interstitial N at the coincidence interface of B20 CoSi(001) with O-terminated α-quartz SiO2(0001), most stable interstitial site, 1.54 nm² per solute atom, 8:7 coincidence of surface unit cells, 0° in-plane rotation, strain in SiO<sub>2</sub> of 2.9% and 1.8% by r²SCAN (remark: not checked against measurements; an idealized interface, with no sites tried inside the SiO2; the partner has distorted; the host has moments that may be an artifact; the interface was relaxed in a higher electronic state) → segregation energy from an interstitial site in bulk CoSi (negative if bound) -3.45 eV
H in an interstitial site at the commensurate B20 CoSi(001)/TiN(111) interface with N termination on the TiN side, 1.15 nm² of interface per solute atom, surface cell ratio 6:15, relative rotation 0°, residual TiN strain 1.5% / -2.4% by r²SCAN (remark: not checked against measurements; an idealized interface, with no sites tried inside the TiN; may not be fully relaxed; the host has moments that may be an artifact; the interface was relaxed in a higher electronic state) → segregation energy from an interstitial site in bulk CoSi (negative if bound) (most stable site) -0.85 eV
interstitial N at the coincidence interface of B20 CoSi(001) with Ta-terminated WC-type TaN(0001), 1.54 nm² of interface per solute atom, surface cell ratio 8:21, relative rotation 0°, residual TaN strain -0.5% / -1.5% by r²SCAN (remark: not checked against measurements; an idealized interface, with no sites tried inside the TaN; the host has moments that may be an artifact; the interface was relaxed in a higher electronic state) → segregation energy from an interstitial site in bulk CoSi (negative if bound) (most stable site) -3.88 eV
interstitial N at the coincidence interface of B20 CoSi(001) with Ru(0001), one solute atom per 0.96 nm², matched at 5:15 surface cells, rotated by 11.6°, Ru strained by 2.5% and -1.4% by RPBE (remark: not checked against measurements; an idealized interface, with no sites tried inside the Ru; the interface was relaxed in a higher electronic state) → segregation energy from an interstitial site in bulk CoSi (negative if bound) (most stable site) -2.03 eV